r2SCAN+rVV10 gives the band of the O-H stretch of weakly hydrogen-bonded OH bonded to Si (one mode per cell) on α-cristobalite SiO<sub>2</sub>(101) with OSi(CH3)3 and OH surface densities of 2.4 and 2.4 nm⁻², respectively (simulation cell of 1.6 nm²) (remark: such values missed their lab check in r2SCAN+rVV10; one of several forms of this termination; rough for a hydrogen-bonded group) an anharmonic wavenumber estimated from a Morse potential of 3605 cm-1. r2SCAN+rVV10 predicts that the band of the O-H stretch of hydrogen-bonded OH bonded to two Al (one mode per cell) at the reacting site before the step O-H* + SiMe3(NMe2) → O-SiMe3* + HNMe2 on OH-terminated α-Al<sub>2</sub>O<sub>3</sub>(0001) with 15.3 bridging OH nm⁻² (simulation cell of 1.4 nm²) (remark: such values missed their lab check in r2SCAN+rVV10; rough for a hydrogen-bonded group) has an anharmonic wavenumber estimated from a Morse potential of 3376 cm-1. r2SCAN+rVV10 predicts that the band of the symmetric N-H stretch of weakly hydrogen-bonded NH2 bonded to Al (6 modes per cell) at the reacting site before the step N-H* + HfCl4 → N-HfCl3* + HCl on AlN(10-10) slab with a single H adsorbed on every top-layer N and a single NH<sub>2</sub> on every top-layer Al (simulation cell of 0.9 nm²) (remark: rough for a hydrogen-bonded group) has an anharmonic wavenumber estimated from a Morse potential of 3279 cm-1. r2SCAN+rVV10 predicts that the band of the free N-H stretch of weakly hydrogen-bonded NH2 bonded to Hf and Si (one mode per cell) at the reacting site before the step N-HfCl3* + NH3 → N-HfCl2(NH2)* + HCl (earlier: HfCl4 binds at N-H and loses Cl as HCl) on β-Si3N4(0001) with 6.0 NH2 and 6.0 NH per nm² (1.5 nm² cell) (remark: such values missed their lab check in r2SCAN+rVV10; rough for a hydrogen-bonded group) has an anharmonic wavenumber estimated from a Morse potential of 3312 cm-1.